DFT results

the reaction NH3* → NH2* + H* on Mo(110) precovered with 2.3 (EtCp) per nm², 1.75 nm² cell; RPBE//rev-vdW-DF2 (remark: the reactant is unbound in this method, so this means little); intrinsic activation energy of the surface step, from the adsorbed reactant 0.61 eV
reaction Ir(MeCp)(cod)* → Ir(cyclo[C(CH2)CHCHCHCH])(cod)* + H* on Ir(100), cod: 1,5-cyclooctadiene; r²SCAN+rVV10//rev-vdW-DF2 (remark: the same calculation in rev-vdW-DF2 missed its lab check); intrinsic activation energy of the surface step, from the adsorbed reactant 0.55 eV; apparent activation energy relative to the gas-phase reactant -1.56 eV
reaction N2H4* → 2 NH2* on Rh(111) precovered with 2.5 Me-amd per nm², 1.57 nm² cell, Me-amd: N,N'-dimethylacetamidinate; RPBE//rev-vdW-DF2; intrinsic activation energy of the surface step, from the adsorbed reactant 0.81 eV; transition-state energy relative to the separately adsorbed products 2.03 eV